Calculated properties

Sn4GeTe5 (I4), +3% (001) biaxial strain
functional: r²SCAN
hole effective mass mh* harmonically averaged over directions: 0.152 mₑ
strain-induced change in total energy: 19.29 meV/atom
mean biaxial stress (tension positive): 3.034 GPa

CoRh3Bi4S4 (R3)
functional: evGW@r2SCAN
calculated Eg (direct): 1.291 eV

WV2O8 (P1), P1-type order, 75% pairs of dissimilar atoms
functional: PBEsol
heat of formation: -2.28 eV/atom

Ag5Y2Si2 (P4/mmm)
functional: SevenNet-l3i5 (machine-learned potential)
compression modulus: 83 GPa

Ag2Au7 (P-31m)
functional: PBEsol
compression modulus: 164 GPa

B2SbAs (Cm), under uniaxial strain of +2% in the [100] direction
functional: WC
hole effective mass mh* harmonically averaged over directions: 0.277 mₑ
strain-induced change in total energy: 4.577 meV/atom
uniaxial tensile stress (negative in compression): 4.530 GPa

Bi2Te3 (dibismuth tritelluride) (Fdd2), +2% (100) biaxial strain
functional: GFN1-xTB (tight binding)
remark: doubtful: it relaxed to a cell whose proportions differ from the given one's by over 8%
strain-induced change in total energy: 3.694 meV/atom
mean biaxial stress (tension positive): 0.985 GPa

CaSrNaKI6 (R3), under uniaxial strain of +2% in the [11-20] direction
functional: SevenNet-l3i5 (machine-learned potential)
average volume per atom: 45.3 Å^3/atom

AlRuNbMg (F-43m)
functional: N12
remark: doubtful
hole effective mass mh* harmonically averaged over directions: 0.614 mₑ

Al2In2ScN5 (R3m), R3m-type order, 20% pairs of dissimilar atoms
functional: r²SCAN
average volume per atom: 13.3 Å^3/atom

Sb2InSn (P4/mmm), -3% (001) biaxial strain
functional: PBEsol
remark: doubtful
strain-induced change in total energy: 28.38 meV/atom

W3Ti3C4 (P3m1)
functional: r²SCAN
heat of formation: -0.26 eV/atom

Sc3YN2 (P63/mmc), at 6 GPa
functional: PET-OMat-S (machine-learned potential)
average volume per atom: 16.0 Å^3/atom

TiHfAsSb (P3m1), P3m1-type order, 12% pairs of dissimilar atoms
functional: HSE06
DOS within ~0.4 eV of EF: 0.420 states/eV per atom

CrMnP2 (P6_3/mmc)
functional: PBEsol
frequency of the lowest Γ-point optical mode (negative values denote imaginary frequencies): 152.8 cm^-1

Cs2SeI6 (Fm-3m)
functional: PBEsol
heat of formation: -0.96 eV/atom

Cd2AlAg3Ba3Ge6 (F222)
functional: PET-OMat-S (machine-learned potential)
heat of formation: -0.37 eV/atom

CaV2S4 (Pnma)
functional: PBEsol
degree of spin polarisation around EF: 86.78 %
largest atomic spin magnetic moment: 1.628 μB

SrMg2InGe (I4mm)
functional: r2SCAN+rVV10
calculated band gap Eg: 0.00 eV

IrTiSi (Pnma), pressurized to 15 GPa
functional: LDA
DOS within ~0.4 eV of EF: 0.621 states/eV per atom

CO2 (carbon dioxide) (Pbcn), pressurized to 8 GPa
functional: mTASK
calculated Eg (direct): 9.489 eV

Ca2CrSbO6 (C2/m), spins parallel
functional: PBEsol
calculated band gap Eg: 0.69 eV

Hf3S2Te4 (P3m1)
functional: TM
remark: doubtful: it includes the strain energy of another functional's geometry
heat of formation: -1.11 eV/atom

Ti2SrEuO6 (I-42m), -1.5% (001) biaxial strain
functional: PBEsol+SOC
DOS within ~0.2 eV of EF: 0.793 states/eV per atom
largest atomic spin magnetic moment: 6.373 μB
maximum absolute site-resolved orbital moment m_orb: 0.559 μB

rhombohedral S (R-3), at 0.5 GPa
functional: HLE17
effective mass of electrons: 1.52 mₑ

VNb2Ta2C5 (R3m), +0.75% (0001) biaxial strain
functional: r²SCAN
DOS within ~0.2 eV of EF: 0.372 states/eV per atom
mean biaxial stress (tension positive): 4.288 GPa

Zr4ZnC2Bi (P-6m2)
functional: PBEsol
DOS within ~0.2 eV of EF: 0.592 states/eV per atom

V2Er (P6/mmm)
functional: r²SCAN
heat of formation: 0.37 eV/atom

RuNi12Ga3 (P4/mmm)
functional: r²SCAN
magnetic moment: 0.37 μB per atom

Co3Mo2Si Laves phase, using the Mn2Co3Si cell parameters
functional: PBEsol
G_Hill: 175.9 GPa
Young's modulus E in the Hill approximation: 449.1 GPa
elastic stiffness constant C11: 582.7 GPa
elastic stiffness constant C12: 191.0 GPa
elastic stiffness constant C13: 211.1 GPa
elastic stiffness constant C33: 619.1 GPa

MoWY2Si2C (Cm)
functional: SOGGA
remark: doubtful: it includes the strain energy of another functional's geometry
heat of formation: -0.62 eV/atom

SnCa4GeS6 (C2/m)
functional: HSE06
remark: doubtful
effective mass of electrons: 0.20 mₑ